Zn2SbTi3O8 [R-3m] by PET-OMat-S (machine-learned potential) -> volume 12.0 Å³ per atom
PtSn4S8Se2 [No. 156] by HSE06 hybrid DFT (remark: doubtful: it includes the strain energy of another functional's geometry) -> energy of formation -0.40 eV per atom
WRhNi2 [I4/mmm], -0.5% biaxial strain in the (100) plane by HSE06 hybrid DFT (remark: doubtful: the average over energy may be far from the value at the Fermi level itself, and can even change the other way) -> density of states within about 0.2 eV of the Fermi level 0.462 states/eV per atom
Ga4Al3Sb3As4 [Imm2] by SevenNet-0 (machine-learned potential) -> shear modulus (Hill average) 20.14 GPa, Young's modulus (Hill average) 53.32 GPa, Poisson's ratio (Hill average) 0.324, Vickers hardness (empirical estimate) 3.041 GPa, longitudinal speed of sound in a polycrystal 4.082 km/s, transverse speed of sound in a polycrystal 2.083 km/s
Cd3S2Te [No. 8], +4.5% (001) biaxial strain by r2SCAN meta-GGA -> mean electron mass 0.12 electron masses
BaHgBi [No. 194] by WC -> volume 31.4 Å³ per atom
La2Ti2HfZrPt4 [No. 21], same cell size and shape as La2Sc2HfZrPt4 by DFT (PBEsol) -> bulk modulus 105 GPa
NbMoAuAl5 [No. 25] by PET-OMAD-S (machine-learned potential) (remark: without LO-TO splitting) -> top optical phonon 366 cm⁻¹
Lu2Cr2C3 [No. 12], -0.8% (100) biaxial strain by r2SCAN meta-GGA -> lattice constant a 10.50 Å, lattice constant b 3.244 Å, lattice constant c 5.393 Å, density 9.219 g/cm³, mean distance to the nearest neighbour 2.044 Å, shortest distance from Lu to its first shell of neighbours 2.360 Å
SrMnCl4 [No. 10] by r²SCAN+rVV10 (remark: doubtful) -> mean electron mass 1.55 electron masses
HgZn5Se2Te4 [No. 156] by HSE06 hybrid DFT -> calculated band gap 0.76 eV
NiCoGe [No. 107] by DFT (PBEsol) -> energy of formation -0.11 eV per atom